DFT results

HISS + transition-state theory with a kT/h prefactor gives a Si dangling bond back-bonded to three O atoms near the SiO₂/Si(110) interface (4.3 Å into the amorphous SiO2 from interface 2, total charge 0, reaction: Si-H + H2O → Si-OH + H2) (remark: one path at one site in one model; may include a change elsewhere in the stack; the reactants have a lower arrangement; not checked against measurements) an order of magnitude, log10(k/s⁻¹), of the forward rate with zero-point vibrational energy correction at 125 °C of 2.1 and an order of magnitude, log10(k/s⁻¹), of the forward rate with zero-point vibrational energy correction at 400 °C of 6.8. HISS + transition-state theory with a kT/h prefactor predicts that a germanium dangling bond back-bonded to three germanium atoms near the interface of GeO₂ with Ge(001) (0.9 Å into the Ge from interface 1, total charge 0, reaction: Ge-H → bare Ge + H in a nearby bond) (remark: one path at one site in one model; not checked against measurements) has an order of magnitude, log10(k/s⁻¹), of the forward rate with zero-point vibrational energy correction at 125 °C of -15.8, an order of magnitude, log10(k/s⁻¹), of the forward rate with zero-point vibrational energy correction at 400 °C of -3.8, a log10 k_r (s⁻¹, ZPE-corrected, T = 125 °C) of 2.8 and a log10 k_r (s⁻¹, ZPE-corrected, T = 400 °C) of 7.2.